Relaxed structures from a DFT study of interstitial H at the 30° Shockley partial in C (Fd-3m)

They can include metastable forms and reference structures, such as a clean host or a free molecule. Learned potentials proposed many of the starting structures, and made any amorphous part.

The defect in the perfect supercell (C576H, charge +1), relaxed in r2SCAN:
577
Lattice="13.0796 -12.3316 0 13.0796 12.3316 0 0 0 10.0687" pbc="T T T"
C 13.08 -10.79 0
C 14.534 -10.277 0
C 14.533 -8.735 -0.001
C 11.627 -8.221 -0.001
C 15.987 -8.221 -0.001
C 7.268 -6.679 -0.001
C 8.721 -6.166 -0.001
C 8.72 -4.624 0
C 5.815 -4.11 0
C 10.173 -4.111 -0.001
C 5.814 -2.569 0
C 10.173 -2.57 0
C 23.254 -2.573 0.011
C 2.909 -2.055 0.001
C 7.268 -2.055 0
C 11.626 -2.056 -0.001
C 2.908 -0.514 0.001
C 7.267 -0.514 0
C 11.627 -0.515 0
C 24.706 -0.514 0.001
C 0.001 -0.001 0
C 4.361 0 0
C 8.721 -0.001 0
C 13.08 -0.001 -0.001
C 4.361 1.541 0
C 8.721 1.54 0.001
C 13.081 1.54 0.001
C 5.814 2.055 0
C 10.174 2.053 0.001
C 14.534 2.055 0
C 5.813 3.596 0
C 10.177 3.594 0.004
C 14.535 3.596 0.001
C 7.268 4.109 0.001
C 11.63 4.107 0.004
C 15.988 4.111 0
C 11.634 5.647 0.007
C 7.265 5.652 0.005
C 15.989 5.652 0.001
C 8.732 6.138 0.019
C 13.085 6.164 0.005
C 17.442 6.166 0.001
C 13.087 7.705 0.006
C 17.442 7.707 0.001
C 14.538 8.221 0.003
C 14.536 9.762 0.002
C 11.63 10.275 0.002
C 10.233 8.205 0.053
C 8.836 7.611 0.216
C 12.354 -10.277 1.258
C 12.353 -8.735 1.258
C 16.713 -8.736 1.258
C 9.447 -8.221 1.257
C 13.807 -8.221 1.258
C 9.447 -6.679 1.258
C 13.806 -6.68 1.257
C 18.165 -6.681 1.258
C 6.541 -6.165 1.258
C 10.9 -6.166 1.258
C 15.259 -6.166 1.257
C 6.541 -4.624 1.259
C 10.9 -4.625 1.258
C 15.259 -4.625 1.256
C 19.622 -4.631 1.259
C 7.994 -4.111 1.258
C 12.353 -4.111 1.257
C 16.712 -4.11 1.255
C 21.081 -4.121 1.305
C 3.635 -2.569 1.26
C 7.994 -2.569 1.259
C 12.353 -2.57 1.257
C 16.711 -2.569 1.254
C 21.081 -2.573 1.252
C 5.088 -2.055 1.259
C 9.447 -2.056 1.258
C 13.805 -2.055 1.257
C 18.164 -2.054 1.254
C 22.53 -2.056 1.262
C 0.729 -0.514 1.26
C 5.088 -0.514 1.259
C 9.447 -0.515 1.259
C 13.806 -0.514 1.257
C 18.165 -0.512 1.254
C 22.527 -0.513 1.257
C 2.182 0 1.259
C 6.541 -0.001 1.259
C 10.9 -0.001 1.259
C 15.259 0 1.256
C 19.618 0.001 1.254
C 23.981 0 1.258
C 2.181 1.541 1.258
C 6.54 1.541 1.259
C 10.901 1.54 1.26
C 15.26 1.541 1.258
C 19.62 1.543 1.255
C 23.98 1.542 1.258
C 3.634 2.055 1.258
C 7.994 2.053 1.26
C 12.355 2.053 1.26
C 16.713 2.056 1.257
C 21.073 2.056 1.256
C 7.995 3.594 1.262
C 12.357 3.594 1.262
C 16.714 3.597 1.258
C 21.073 3.597 1.257
C 5.087 4.109 1.259
C 9.452 4.098 1.268
C 13.809 4.109 1.261
C 18.167 4.111 1.258
C 9.463 5.63 1.285
C 13.811 5.65 1.263
C 18.168 5.653 1.259
C 6.54 6.162 1.261
C 10.917 6.154 1.275
C 15.264 6.165 1.261
C 10.941 7.697 1.298
C 15.264 7.707 1.262
C 12.376 8.219 1.275
C 16.716 8.221 1.26
C 12.359 9.762 1.264
C 13.81 10.277 1.261
C 13.08 -10.79 2.517
C 14.534 -10.277 2.517
C 10.174 -8.735 2.516
C 14.533 -8.735 2.516
C 11.627 -8.221 2.516
C 15.986 -8.222 2.516
C 7.268 -6.679 2.516
C 11.627 -6.68 2.516
C 15.985 -6.68 2.515
C 8.721 -6.166 2.516
C 13.079 -6.166 2.516
C 17.439 -6.167 2.515
C 8.72 -4.624 2.517
C 13.079 -4.625 2.515
C 17.438 -4.625 2.513
C 5.815 -4.11 2.518
C 10.173 -4.111 2.516
C 14.532 -4.111 2.514
C 18.892 -4.111 2.514
C 5.814 -2.569 2.518
C 10.173 -2.57 2.517
C 14.532 -2.569 2.514
C 18.892 -2.569 2.51
C 23.258 -2.569 2.523
C 2.909 -2.055 2.519
C 7.267 -2.056 2.517
C 11.626 -2.056 2.516
C 15.984 -2.055 2.513
C 20.346 -2.055 2.509
C 2.908 -0.514 2.518
C 7.267 -0.515 2.518
C 11.627 -0.515 2.517
C 15.985 -0.513 2.514
C 20.347 -0.513 2.511
C 24.708 -0.513 2.518
C 0.002 0 2.518
C 4.361 0 2.518
C 8.72 -0.001 2.518
C 13.08 -0.001 2.517
C 17.438 0.001 2.513
C 21.8 0.001 2.514
C 4.361 1.541 2.517
C 8.721 1.539 2.519
C 13.081 1.54 2.518
C 17.439 1.543 2.514
C 21.8 1.543 2.515
C 5.814 2.054 2.518
C 10.175 2.051 2.521
C 14.534 2.055 2.517
C 18.893 2.057 2.514
C 23.253 2.056 2.516
C 5.813 3.595 2.518
C 10.178 3.589 2.525
C 14.535 3.596 2.519
C 18.894 3.598 2.515
C 7.267 4.107 2.52
C 11.632 4.104 2.524
C 15.988 4.111 2.518
C 20.347 4.111 2.516
C 7.268 5.647 2.522
C 11.637 5.644 2.529
C 15.989 5.652 2.519
C 8.725 6.155 2.534
C 13.088 6.163 2.525
C 17.442 6.166 2.518
C 13.094 7.705 2.529
C 17.442 7.707 2.518
C 10.187 8.219 2.539
C 14.542 8.221 2.523
C 14.537 9.762 2.52
C 11.631 10.277 2.521
C 8.731 7.699 2.554
C 12.354 -10.276 3.775
C 12.353 -8.735 3.775
C 16.713 -8.736 3.775
C 9.447 -8.221 3.774
C 13.806 -8.221 3.775
C 9.447 -6.679 3.775
C 13.806 -6.68 3.774
C 18.165 -6.681 3.774
C 6.541 -6.165 3.775
C 10.9 -6.166 3.775
C 15.258 -6.166 3.773
C 6.541 -4.624 3.776
C 10.9 -4.625 3.775
C 15.257 -4.625 3.772
C 19.618 -4.626 3.772
C 7.994 -4.111 3.776
C 12.352 -4.111 3.774
C 16.71 -4.11 3.77
C 21.073 -4.11 3.782
C 3.635 -2.569 3.777
C 7.994 -2.569 3.776
C 12.352 -2.57 3.774
C 16.71 -2.568 3.77
C 21.074 -2.567 3.769
C 5.088 -2.055 3.777
C 9.447 -2.056 3.776
C 13.805 -2.055 3.773
C 18.163 -2.053 3.768
C 22.528 -2.053 3.775
C 0.729 -0.514 3.777
C 5.088 -0.514 3.776
C 9.447 -0.515 3.776
C 13.806 -0.514 3.774
C 18.165 -0.512 3.77
C 22.527 -0.512 3.773
C 2.182 0 3.776
C 6.541 -0.001 3.776
C 10.9 -0.002 3.777
C 15.258 0.001 3.773
C 19.618 0.003 3.768
C 23.981 0.001 3.775
C 2.181 1.541 3.776
C 6.54 1.54 3.776
C 10.902 1.538 3.778
C 15.26 1.542 3.775
C 19.619 1.544 3.771
C 23.98 1.542 3.775
C 3.634 2.055 3.776
C 7.994 2.053 3.777
C 12.355 2.053 3.778
C 16.713 2.057 3.774
C 21.073 2.057 3.773
C 7.995 3.593 3.779
C 12.357 3.593 3.781
C 16.714 3.598 3.775
C 21.073 3.598 3.774
C 5.086 4.109 3.775
C 9.449 4.104 3.782
C 13.81 4.109 3.779
C 18.167 4.112 3.774
C 9.452 5.644 3.786
C 13.812 5.65 3.781
C 18.168 5.653 3.776
C 6.538 6.164 3.776
C 10.905 6.162 3.785
C 15.264 6.165 3.779
C 10.909 7.705 3.79
C 15.265 7.707 3.78
C 12.361 8.221 3.784
C 16.717 8.221 3.778
C 12.357 9.762 3.78
C 13.81 10.277 3.778
C 13.08 -10.79 5.034
C 14.534 -10.277 5.034
C 10.174 -8.734 5.033
C 14.533 -8.735 5.033
C 11.627 -8.221 5.033
C 15.986 -8.222 5.033
C 7.268 -6.679 5.034
C 11.626 -6.68 5.033
C 15.984 -6.68 5.032
C 8.721 -6.165 5.034
C 13.079 -6.166 5.033
C 17.437 -6.166 5.031
C 8.721 -4.624 5.034
C 13.078 -4.625 5.032
C 17.434 -4.624 5.027
C 5.815 -4.11 5.035
C 10.173 -4.111 5.034
C 14.53 -4.11 5.031
C 18.885 -4.109 5.023
C 5.814 -2.569 5.035
C 10.173 -2.57 5.034
C 14.53 -2.569 5.031
C 18.888 -2.566 5.025
C 23.255 -2.568 5.034
C 2.909 -2.055 5.036
C 7.268 -2.056 5.035
C 11.626 -2.056 5.034
C 15.982 -2.054 5.029
C 20.342 -2.048 5.019
C 2.908 -0.514 5.035
C 7.267 -0.514 5.035
C 11.627 -0.515 5.035
C 15.984 -0.512 5.03
C 20.344 -0.507 5.025
C 24.707 -0.513 5.034
C 0.002 0 5.035
C 4.361 0 5.035
C 8.72 -0.001 5.035
C 13.08 -0.001 5.034
C 17.436 0.003 5.028
C 21.799 0.003 5.03
C 4.36 1.541 5.035
C 8.721 1.54 5.036
C 13.081 1.54 5.035
C 17.439 1.544 5.031
C 21.8 1.544 5.031
C 5.814 2.054 5.035
C 10.174 2.053 5.037
C 14.534 2.055 5.035
C 18.892 2.059 5.029
C 23.253 2.056 5.033
C 5.813 3.595 5.034
C 10.175 3.593 5.039
C 14.535 3.596 5.036
C 18.893 3.599 5.032
C 7.266 4.108 5.035
C 11.629 4.108 5.039
C 15.988 4.111 5.035
C 20.347 4.112 5.033
C 7.266 5.649 5.034
C 11.63 5.649 5.041
C 15.989 5.652 5.036
C 8.72 6.163 5.038
C 13.084 6.165 5.04
C 17.442 6.166 5.035
C 8.721 7.707 5.027
C 13.084 7.706 5.041
C 17.442 7.707 5.036
C 10.176 8.222 5.041
C 14.537 8.221 5.039
C 14.536 9.762 5.037
C 11.629 10.277 5.036
C 12.354 -10.276 6.292
C 12.353 -8.735 6.292
C 16.712 -8.736 6.292
C 9.447 -8.22 6.292
C 13.806 -8.221 6.292
C 9.447 -6.679 6.292
C 13.805 -6.68 6.291
C 18.163 -6.681 6.29
C 6.541 -6.165 6.293
C 10.9 -6.166 6.292
C 15.258 -6.166 6.29
C 19.615 -6.167 6.288
C 6.541 -4.624 6.293
C 10.9 -4.624 6.292
C 15.255 -4.624 6.288
C 19.609 -4.624 6.275
C 7.994 -4.111 6.293
C 12.353 -4.111 6.292
C 16.705 -4.109 6.284
C 21.062 -4.104 6.255
C 3.635 -2.569 6.294
C 7.994 -2.569 6.293
C 12.352 -2.569 6.292
C 16.706 -2.567 6.285
C 21.067 -2.557 6.271
C 5.088 -2.055 6.294
C 9.447 -2.056 6.293
C 13.805 -2.055 6.291
C 22.525 -2.051 6.286
C 18.156 -2.049 6.28
C 0.728 -0.514 6.294
C 5.087 -0.514 6.293
C 9.447 -0.515 6.293
C 13.806 -0.514 6.292
C 18.161 -0.508 6.285
C 22.526 -0.51 6.289
C 2.181 0 6.293
C 6.541 -0.001 6.293
C 10.9 -0.001 6.294
C 15.258 0.001 6.29
C 19.614 0.012 6.281
C 23.98 0.001 6.292
C 2.18 1.541 6.293
C 6.54 1.541 6.293
C 10.901 1.54 6.295
C 15.26 1.542 6.292
C 19.617 1.548 6.286
C 23.98 1.543 6.292
C 3.634 2.055 6.293
C 7.994 2.054 6.294
C 12.354 2.054 6.295
C 16.713 2.057 6.291
C 21.073 2.058 6.289
C 7.994 3.595 6.294
C 12.355 3.595 6.296
C 16.714 3.598 6.293
C 21.073 3.599 6.291
C 5.086 4.109 6.292
C 9.447 4.109 6.296
C 13.809 4.109 6.295
C 18.167 4.112 6.292
C 9.448 5.651 6.296
C 13.809 5.651 6.297
C 18.168 5.653 6.293
C 10.901 6.165 6.299
C 15.262 6.166 6.295
C 10.901 7.706 6.3
C 15.262 7.707 6.296
C 12.355 8.221 6.299
C 16.715 8.221 6.295
C 12.355 9.763 6.295
C 13.808 10.277 6.295
C 15.984 -6.68 7.55
C 17.437 -6.166 7.547
C 17.427 -4.624 7.542
C 14.531 -4.11 7.549
C 18.867 -4.103 7.524
C 14.531 -2.569 7.549
C 18.877 -2.558 7.534
C 23.252 -2.566 7.548
C 15.983 -2.054 7.547
C 20.323 -2.021 7.512
C 15.984 -0.513 7.548
C 20.338 -0.494 7.535
C 17.437 0.003 7.547
C 21.798 0.004 7.545
C 17.439 1.544 7.549
C 21.8 1.545 7.549
C 18.892 2.058 7.548
C 23.253 2.056 7.55
C 7.264 5.65 7.548
C 8.708 7.711 7.504
C 13.08 -10.79 7.551
C 14.534 -10.277 7.551
C 10.174 -8.734 7.55
C 14.533 -8.735 7.551
C 11.627 -8.221 7.551
C 15.986 -8.222 7.55
C 7.268 -6.679 7.551
C 11.627 -6.68 7.551
C 8.721 -6.166 7.551
C 13.079 -6.166 7.55
C 8.721 -4.624 7.551
C 13.079 -4.625 7.55
C 5.815 -4.11 7.552
C 10.174 -4.111 7.551
C 5.814 -2.569 7.552
C 10.173 -2.57 7.551
C 2.908 -2.055 7.553
C 7.268 -2.055 7.552
C 11.626 -2.056 7.551
C 2.908 -0.514 7.552
C 7.267 -0.514 7.552
C 11.627 -0.515 7.551
C 24.706 -0.513 7.551
C 0.001 0 7.552
C 4.361 0 7.552
C 8.72 -0.001 7.552
C 13.08 -0.001 7.551
C 4.36 1.541 7.552
C 8.72 1.541 7.553
C 13.081 1.54 7.552
C 5.814 2.054 7.552
C 10.174 2.054 7.554
C 14.534 2.055 7.551
C 5.813 3.596 7.551
C 10.175 3.596 7.554
C 14.535 3.596 7.553
C 18.893 3.599 7.55
C 7.266 4.108 7.551
C 11.628 4.109 7.555
C 15.988 4.111 7.552
C 20.347 4.112 7.55
C 11.63 5.65 7.556
C 15.989 5.652 7.553
C 8.713 6.165 7.55
C 13.083 6.165 7.555
C 17.442 6.166 7.552
C 13.082 7.706 7.556
C 17.442 7.707 7.553
C 10.168 8.227 7.557
C 14.536 8.221 7.555
C 14.535 9.762 7.553
C 11.628 10.277 7.552
C 20.944 -4.034 8.594
C 12.354 -10.277 8.809
C 12.353 -8.735 8.809
C 16.713 -8.735 8.809
C 9.447 -8.221 8.809
C 13.806 -8.222 8.809
C 9.447 -6.679 8.809
C 13.806 -6.68 8.809
C 18.165 -6.679 8.808
C 6.541 -6.165 8.81
C 10.9 -6.166 8.809
C 15.259 -6.166 8.808
C 6.541 -4.624 8.81
C 10.9 -4.625 8.809
C 15.258 -4.625 8.808
C 19.59 -4.623 8.79
C 7.994 -4.111 8.81
C 12.353 -4.111 8.809
C 16.71 -4.109 8.806
C 3.635 -2.569 8.811
C 7.994 -2.569 8.81
C 12.353 -2.57 8.809
C 16.709 -2.567 8.805
C 21.039 -2.519 8.757
C 5.088 -2.055 8.811
C 9.447 -2.056 8.81
C 13.805 -2.055 8.808
C 18.16 -2.051 8.802
C 22.523 -2.056 8.799
C 0.727 -0.514 8.811
C 5.088 -0.514 8.81
C 9.447 -0.515 8.81
C 13.806 -0.514 8.809
C 18.163 -0.51 8.805
C 22.525 -0.512 8.808
C 2.181 0 8.81
C 6.541 0 8.81
C 10.9 -0.001 8.81
C 15.259 0.001 8.808
C 19.616 0.005 8.803
C 23.98 -0.001 8.809
C 2.18 1.541 8.81
C 6.54 1.541 8.81
C 10.901 1.54 8.811
C 15.26 1.542 8.809
C 19.619 1.545 8.807
C 23.979 1.542 8.809
C 3.634 2.055 8.81
C 7.994 2.054 8.811
C 12.354 2.054 8.811
C 16.713 2.056 8.809
C 21.073 2.057 8.808
C 7.994 3.596 8.811
C 12.356 3.595 8.813
C 16.714 3.597 8.81
C 21.073 3.598 8.809
C 5.087 4.11 8.809
C 9.447 4.11 8.813
C 13.809 4.109 8.812
C 18.167 4.112 8.809
C 9.452 5.655 8.812
C 13.81 5.651 8.813
C 18.168 5.653 8.81
C 6.542 6.164 8.805
C 10.905 6.162 8.816
C 15.263 6.165 8.812
C 10.903 7.698 8.822
C 15.263 7.707 8.812
C 12.357 8.22 8.816
C 16.715 8.221 8.811
C 12.354 9.762 8.812
C 13.808 10.276 8.812
H 21.697 -4.002 9.438
C 10.174 -8.735 10.067
C 11.627 -6.68 10.068
C 15.986 -6.68 10.067
C 13.08 -6.166 10.067
C 17.44 -6.166 10.067
C 13.079 -4.625 10.067
C 17.439 -4.625 10.065
C 14.532 -4.111 10.066
C 18.895 -4.105 10.066
C 14.532 -2.569 10.066
C 18.888 -2.566 10.062
C 15.984 -2.054 10.065
C 20.337 -2.056 10.056
C 15.985 -0.513 10.066
C 20.345 -0.511 10.063
C 17.438 0.002 10.065
C 21.799 0 10.066
C 17.439 1.543 10.066
C 21.8 1.542 10.066
C 18.892 2.057 10.066
C 23.253 2.055 10.067
C 18.893 3.598 10.067
C 20.347 4.111 10.067
